First-principles data

zircon-type ZrSiO$_4$, Sb in an interstitial position (Sb$_{\mathrm{i}}$), at the global minimum of its migration energy profile
functional: HSE06
remark: not checked against measurements
relaxation volume (charge state +3, electron reservoir at the VBM): 24.6 Å3
relaxation volume at charge +3, Fermi level at the bottom of the conduction band: 37.8 Å3

gallium(III) arsenide (GaAs), Os on the Ga site (OsGa), lowest formation energy configuration for each q
functional: HSE06
remark: the spin is unsure
relaxation volume (charge state -1, electron reservoir at the VBM): -1.5 Å3
relaxation volume at charge -1, Fermi level at the bottom of the conduction band: -20.2 Å3
biaxial strain coefficient of the formation energy ((001) plane, tensile strain positive) in charge state -1, Fermi energy at the valence-band maximum: 8 meV/%
strain derivative of the defect formation energy for uniaxial stress along [110] (tensile strain positive), charge state -1, E$_F$ at the VBM, minimum over defect orientations: -16 meV/%
max ∂E$_{form}$/∂ε for [110] uniaxial stress, tension positive, maximum taken over orientations, charge state q = -1, ε$_F$ = VBM: 23 meV/%

monoclinic hafnium dioxide, Si–Si defect pair (SiHf–SiHf), lowest formation energy configuration for each q
functional: r²SCAN
remark: not checked against measurements
relaxation volume (charge state -2, electron reservoir at the VBM): 7.5 Å3
relaxation volume at charge -2, Fermi level at the bottom of the conduction band: 5.8 Å3
biaxial strain coefficient of the formation energy ((001) plane, tensile strain positive) in charge state -2, Fermi energy at the valence-band maximum: 24 meV/%
linear coefficient of E$_f$(ε) for uniaxial stress in the [100] direction, ε > 0 in tension, charge state -2, ε$_F$ at the VBM: -119 meV/%

WN (Pm-3m), C trapped at a vacancy of W, C next to 5 W
functional: r²SCAN
remark: rough, from a coarse k-mesh
V$_{rel}$: 1.4 Å3

4H-carborundum, vanadium on the Si site next to a C-site vacancy, lowest formation energy configuration for each q
functional: DD-r2SCAN
remark: not checked against measurements
relaxation volume (charge state +1, electron reservoir at the VBM): 0.4 Å3
relaxation volume at charge +1, Fermi level at the bottom of the conduction band: 0.8 Å3
biaxial strain coefficient of the formation energy ((001) plane, tensile strain positive) in charge state +1, Fermi energy at the valence-band maximum: -70 meV/%
linear coefficient of E$_f$(ε) for uniaxial stress in the [100] direction, ε > 0 in tension, charge state +1, ε$_F$ at the VBM: -28 meV/%

cubic Y2O3 (Ia-3), interstitial Fe, in the lowest form on its migration path
functional: PBEsol
remark: a rival form or path lies close; not checked against measurements
relaxation volume in charge state 0: 5.4 Å3

beta-gallia, Fe–H defect pair (Fe$_{\mathrm{Ga}}$–H$_{\mathrm{i}}$), lowest formation energy configuration for each q
functional: HSE06
remark: the pair may not be bound; not checked against measurements
relaxation volume (charge state +2, electron reservoir at the VBM): 2.5 Å3
relaxation volume at charge +2, Fermi level at the bottom of the conduction band: 17.4 Å3

zincblende zinc(II) sulfide (F$\bar{4}$3m), Al–Na defect pair (AlZn–NaZn), lowest formation energy configuration for each q
functional: HSE06
remark: not checked against measurements
relaxation volume in charge state 0: 11.9 Å3
(dE_f/dε_∥)_min over orientations, (001) biaxial strain, tension positive, q = 0: -54 meV/%
largest (most positive or least negative) strain derivative of the formation energy among defect orientations, (001) biaxial tension, q = 0: -42 meV/%
dE_f/dε for uniaxial stress ∥ [110] (ε > 0 in tension, q = 0, min. over orientations): -32 meV/%
highest slope of formation energy vs. tensile strain among defect orientations, uniaxial stress along [110], charge 0: -20 meV/%

zinc(II) oxide (ZnO), Al–Cu defect pair (AlZn–CuZn), lowest formation energy configuration for each q
functional: r²SCAN
remark: not checked against measurements
relaxation volume (charge state +1, electron reservoir at the VBM): -1.8 Å3
relaxation volume at charge +1, Fermi level at the bottom of the conduction band: -0.2 Å3
biaxial strain coefficient of the formation energy ((001) plane, tensile strain positive) in charge state +1, Fermi energy at the valence-band maximum: 21 meV/%
strain derivative of the defect formation energy for uniaxial stress along [100] (tensile strain positive), charge state +1, E$_F$ at the VBM, minimum over defect orientations: 1 meV/%
max ∂E$_{form}$/∂ε for [100] uniaxial stress, tension positive, maximum taken over orientations, charge state q = +1, ε$_F$ = VBM: 14 meV/%

diamond cubic Si (Fd-3m), Sb on Si's site next to interstitial C, in its lowest form at each charge
functional: HSE06
relaxation volume (charge state +1, electron reservoir at the VBM): 20.4 Å3
relaxation volume at charge +1, Fermi level at the bottom of the conduction band: 17.6 Å3
min. slope of formation energy vs. (001) biaxial tensile strain across orientational variants of the defect, q = +1, E$_F$ = VBM: -243 meV/%
biaxial strain coefficient of the defect formation energy ((001) plane, tensile positive), highest value over all orientations, charge state +1, Fermi energy at the valence-band edge: 15 meV/%
strain derivative of the defect formation energy for uniaxial stress along [110] (tensile strain positive), charge state +1, E$_F$ at the VBM, minimum over defect orientations: -124 meV/%
max ∂E$_{form}$/∂ε for [110] uniaxial stress, tension positive, maximum taken over orientations, charge state q = +1, ε$_F$ = VBM: 48 meV/%

platinum dialuminide (PtAl$_2$) (Fm$\bar{3}$m), N in an interstitial position (N$_{\mathrm{i}}$), metastable site, N coordinated by 4 Al, Pt host atoms relaxed off their lattice sites, 0.94 Å from nearest ideal Pt site
functional: r²SCAN
remark: rough, from a coarse k-mesh
V$_{rel}$: -0.1 Å3

calcium difluoride (CaF$_2$) (Fm$\bar{3}$m), Ar in an interstitial position (Ar$_{\mathrm{i}}$), at the global minimum of its migration energy profile
functional: r²SCAN
remark: not checked against measurements
relaxation volume in charge state 0: 21.6 Å3

CuAu-I ordered InGaAs2 (P-4m2), Ag on Ga's site, an ordered alloy, in its lowest form at each charge
functional: DD-r2SCAN
remark: not checked against measurements
relaxation volume (charge state -1, electron reservoir at the VBM): 5.5 Å3
relaxation volume at charge -1, Fermi level at the bottom of the conduction band: -10.5 Å3
biaxial strain coefficient of the formation energy ((001) plane, tensile strain positive) in charge state -1, Fermi energy at the valence-band maximum: -59 meV/%
strain derivative of the defect formation energy, dE_f/dε, for uniaxial tensile stress along [100] (tetragonal cell axes), q = -1, E$_F$ at the VBM: -29 meV/%

aluminium arsenide (AlAs), Si–Si defect pair (SiAl–SiAl), lowest formation energy configuration for each q
functional: DD-r2SCAN
remark: the pair may not be bound; not checked against measurements
relaxation volume (charge state +2, electron reservoir at the VBM): -7.6 Å3
relaxation volume at charge +2, Fermi level at the bottom of the conduction band: -13.4 Å3
min. slope of formation energy vs. (001) biaxial tensile strain across orientational variants of the defect, q = +2, E$_F$ = VBM: 37 meV/%
biaxial strain coefficient of the defect formation energy ((001) plane, tensile positive), highest value over all orientations, charge state +2, Fermi energy at the valence-band edge: 43 meV/%
strain derivative of the defect formation energy for uniaxial stress along [110] (tensile strain positive), charge state +2, E$_F$ at the VBM, minimum over defect orientations: 18 meV/%
max ∂E$_{form}$/∂ε for [110] uniaxial stress, tension positive, maximum taken over orientations, charge state q = +2, ε$_F$ = VBM: 23 meV/%

cobalt monoaluminide (CoAl) (Pm$\bar{3}$m), He in an interstitial position (He$_{\mathrm{i}}$), lowest-energy site, He coordinated by 2 Co
functional: r²SCAN
remark: run without spin, though r2SCAN would give the crystal moments; rough, from a coarse k-mesh
V$_{rel}$: 8.6 Å3

sinoite (disilicon dinitride oxide), Ni in an interstitial position (Ni$_{\mathrm{i}}$), at the global minimum of its migration energy profile
functional: r²SCAN
remark: a rival form or path lies close; not checked against measurements
relaxation volume (charge state +1, electron reservoir at the VBM): -4.2 Å3
relaxation volume at charge +1, Fermi level at the bottom of the conduction band: 6.5 Å3

aluminium nitride (AlN), Li–Y defect pair (LiAl–YAl), lowest formation energy configuration for each q
functional: HSE06
remark: not checked against measurements
relaxation volume (charge state -2, electron reservoir at the VBM): 15.8 Å3
relaxation volume at charge -2, Fermi level at the bottom of the conduction band: 1.8 Å3
biaxial strain coefficient of the formation energy ((001) plane, tensile strain positive) in charge state -2, Fermi energy at the valence-band maximum: -663 meV/%
strain derivative of the defect formation energy for uniaxial stress along [100] (tensile strain positive), charge state -2, E$_F$ at the VBM, minimum over defect orientations: -243 meV/%
max ∂E$_{form}$/∂ε for [100] uniaxial stress, tension positive, maximum taken over orientations, charge state q = -2, ε$_F$ = VBM: -231 meV/%

iridium dioxide (IrO$_2$) (P4$_2$/mnm), Cl in an interstitial position (Cl$_{\mathrm{i}}$), a further low-energy defect structure, host O dislodged to an off-lattice position by Cl taking its site, 3 Ir and 5 O around the Cl atom, which lies 0.38 Å from the closest ideal O site
functional: r²SCAN
remark: rough, from a coarse k-mesh
V$_{rel}$: 17.0 Å3

rhombohedral lanthanum aluminum oxide (R$\bar{3}$c), Pd in an interstitial position (Pd$_{\mathrm{i}}$), at the global minimum of its migration energy profile
functional: HSE06
remark: rough, as the host's stress is far from linear; depends on the cell's size; not checked against measurements
relaxation volume (charge state +2, electron reservoir at the VBM): 21.4 Å3
relaxation volume at charge +2, Fermi level at the bottom of the conduction band: 18.5 Å3

zinc-blende GaP (F-43m), N on P's site next to a vacancy of Ga, in its lowest form at each charge
functional: HSE06
remark: not checked against measurements
relaxation volume (charge state -3, electron reservoir at the VBM): -24.5 Å3
relaxation volume at charge -3, Fermi level at the bottom of the conduction band: -15.0 Å3
biaxial strain coefficient of the formation energy ((001) plane, tensile strain positive) in charge state -3, Fermi energy at the valence-band maximum: 153 meV/%
strain derivative of the defect formation energy for uniaxial stress along [110] (tensile strain positive), charge state -3, E$_F$ at the VBM, minimum over defect orientations: 50 meV/%
max ∂E$_{form}$/∂ε for [110] uniaxial stress, tension positive, maximum taken over orientations, charge state q = -3, ε$_F$ = VBM: 99 meV/%

dicopper oxide (Cu$_2$O) (Pn$\bar{3}$m), Cl–Cl defect pair (ClO–ClO), lowest formation energy configuration for each q
functional: HSE06
remark: not checked against measurements
relaxation volume (charge state -1, electron reservoir at the VBM): -2.7 Å3
relaxation volume at charge -1, Fermi level at the bottom of the conduction band: -6.5 Å3

hafnon (hafnium orthosilicate), Al–F defect pair (AlSi–FO), lowest formation energy configuration for each q
functional: HSEsol
remark: not checked against measurements
relaxation volume in charge state 0: 4.1 Å3
biaxial strain coefficient of the formation energy, (001) plane, tensile strain positive, charge state q = 0: -31 meV/%
dE_f/dε for uniaxial stress ∥ [100] (ε > 0 in tension, q = 0, min. over orientations): -42 meV/%
highest slope of formation energy vs. tensile strain among defect orientations, uniaxial stress along [100], charge 0: 13 meV/%

moly disilicide (MoSi$_2$) (I4/mmm), Si-on-Mo antisite defect (SiMo)
functional: r²SCAN
ΔV$_{rel}$, 300-site supercell: 2.8 Å3
net atomic charge of antisite Si from Bader analysis: -0.02 e

alpha-quartz silicon dioxide (P3$_2$21), C–Na defect pair (C$_{\mathrm{Si}}$–Na$_{\mathrm{i}}$), lowest formation energy configuration for each q
functional: HSE06
remark: not checked against measurements
relaxation volume in charge state 0: 6.9 Å3

gallium(III) nitride (GaN), As–Mn defect pair (AsN–MnGa), lowest formation energy configuration for each q
functional: DD-r2SCAN
remark: not checked against measurements
relaxation volume in charge state 0: 17.0 Å3
biaxial strain coefficient of the formation energy, (001) plane, tensile strain positive, charge state q = 0: -461 meV/%
strain derivative of the defect formation energy under uniaxial tension along [100], charge state 0: -155 meV/%

cubic boron monoarsenide (F$\bar{4}$3m), As–C defect pair (AsB–CAs), lowest formation energy configuration for each q
functional: DD-r2SCAN
remark: not checked against measurements
relaxation volume (charge state -1, electron reservoir at the VBM): 1.2 Å3
relaxation volume at charge -1, Fermi level at the bottom of the conduction band: 2.2 Å3
biaxial strain coefficient of the formation energy ((001) plane, tensile strain positive) in charge state -1, Fermi energy at the valence-band maximum: -16 meV/%
strain derivative of the defect formation energy for uniaxial stress along [110] (tensile strain positive), charge state -1, E$_F$ at the VBM, minimum over defect orientations: -67 meV/%
max ∂E$_{form}$/∂ε for [110] uniaxial stress, tension positive, maximum taken over orientations, charge state q = -1, ε$_F$ = VBM: 51 meV/%

α-aluminium oxide, Hf–vacancy defect pair (HfAl–VAl), lowest formation energy configuration for each q
functional: HSE06
remark: not checked against measurements
relaxation volume (charge state -1, electron reservoir at the VBM): 13.2 Å3
relaxation volume at charge -1, Fermi level at the bottom of the conduction band: 5.0 Å3

zinc(II) selenide (ZnSe), interstitial Se (Se$_{\mathrm{i}}$), lowest formation energy configuration for each q
functional: HSE06
remark: not checked against measurements
relaxation volume (charge state +1, electron reservoir at the VBM): 32.9 Å3
relaxation volume at charge +1, Fermi level at the bottom of the conduction band: 44.4 Å3
min. slope of formation energy vs. (001) biaxial tensile strain across orientational variants of the defect, q = +1, E$_F$ = VBM: -163 meV/%
biaxial strain coefficient of the defect formation energy ((001) plane, tensile positive), highest value over all orientations, charge state +1, Fermi energy at the valence-band edge: -77 meV/%
strain derivative of the defect formation energy for uniaxial stress along [110] (tensile strain positive), charge state +1, E$_F$ at the VBM, minimum over defect orientations: -88 meV/%
max ∂E$_{form}$/∂ε for [110] uniaxial stress, tension positive, maximum taken over orientations, charge state q = +1, ε$_F$ = VBM: -30 meV/%

TiC (Fm-3m), interstitial N, most stable site, N takes a site of C and pushes that atom out, N next to 6 Ti, host C displaced off the lattice sites
functional: r²SCAN
remark: rough, from a coarse k-mesh
V$_{rel}$: 5.3 Å3

monoclinic zirconium oxide, C–Ge defect pair (CO–GeZr), lowest formation energy configuration for each q
functional: HSE06
remark: not checked against measurements
relaxation volume (charge state +4, electron reservoir at the VBM): 8.0 Å3
relaxation volume at charge +4, Fermi level at the bottom of the conduction band: 5.7 Å3
biaxial strain coefficient of the formation energy ((001) plane, tensile strain positive) in charge state +4, Fermi energy at the valence-band maximum: -28 meV/%
linear coefficient of E$_f$(ε) for uniaxial stress in the [100] direction, ε > 0 in tension, charge state +4, ε$_F$ at the VBM: 20 meV/%

rutile germanium oxide, Cl–vacancy defect pair (ClO–VO), at the global minimum of its migration energy profile
functional: HSE06
remark: not checked against measurements
relaxation volume (charge state +1, electron reservoir at the VBM): 6.3 Å3
relaxation volume at charge +1, Fermi level at the bottom of the conduction band: 14.8 Å3

diamond (carbon), Mg–vacancy defect pair (MgC–VC), lowest formation energy configuration for each q
functional: DD-r2SCAN
remark: the spin is unsure
relaxation volume (charge state -1, electron reservoir at the VBM): 6.2 Å3
relaxation volume at charge -1, Fermi level at the bottom of the conduction band: 5.3 Å3
min. slope of formation energy vs. (001) biaxial tensile strain across orientational variants of the defect, q = -1, E$_F$ = VBM: -404 meV/%
biaxial strain coefficient of the defect formation energy ((001) plane, tensile positive), highest value over all orientations, charge state -1, Fermi energy at the valence-band edge: -281 meV/%
strain derivative of the defect formation energy for uniaxial stress along [110] (tensile strain positive), charge state -1, E$_F$ at the VBM, minimum over defect orientations: -290 meV/%
max ∂E$_{form}$/∂ε for [110] uniaxial stress, tension positive, maximum taken over orientations, charge state q = -1, ε$_F$ = VBM: -97 meV/%